First-principles data

Crystal; Symmetry; Case; Theory; Remark; Substitution energy E_sub [eV]
Zr3ScN4; Pm-3m, no. 221; substitutional carbon impurity at the nitrogen site (next to 2 Sc and 4 Zr), 1 in 16; DFT (PBE); -; 1.73
GeSi2N4; Pm, no. 6; substitutional oxygen impurity at the nitrogen site (site 3 of 8), 1 in 16; DFT (PBE); doubtful: it includes the strain energy of another functional's geometry; -0.08
Sn2Si3C4Ge; P3m1, no. 156; substitutional nitrogen impurity at the carbon site (next to 3 Si and 1 Sn), 1 in 16; DFT (r2SCAN); -; 0.37
KNbSe2; P6_3/mmc, no. 194; substitutional bromine impurity at the selenium site, under -2% of biaxial strain in the (0001) plane, 1 in 16; DFT (PBE); -; 1.45
α-silicon nitride; -; substitutional sulfur impurity at the nitrogen site (site 1 of 4), 1 in 16; MACE-MPA-0 (machine-learned potential); -; 3.18
ThGeSe; I4/mmm; Bi substituting for Ge, 1 in 10; AM05; doubtful: it includes the strain energy of another functional's geometry; 0.41
SnMoSe4; P-6m2, no. 187; substitutional iodine impurity at the selenium site (next to 3 Mo), 1 in 16; PBE+D3(BJ); -; 0.52
HfSnO4; P-3m1; Cl substituting for O (next to 3 Sn), 1 in 16; PBE+D3(BJ); -; 2.20
Mg17La2; P6_3/mmc, no. 194; substitutional indium impurity at the magnesium site (12-fold site), 1 in 34; PBE+D3(BJ); doubtful: it includes the strain energy of another functional's geometry; -0.46
LuTaO4; P2/c; Hf substituting for Ta, 1 in 4; MACE-MPA-0 (machine-learned potential); -; -0.01
SnPtSe4; P-3m1, no. 164; substitutional phosphorus impurity at the selenium site (next to 3 Pt), 1 in 16; PBE+D3(BJ); -; 0.50
zircon-type hafnium silicate; -; substitutional nitrogen impurity at the oxygen site, 1 in 24; DFT (PBE); -; 5.26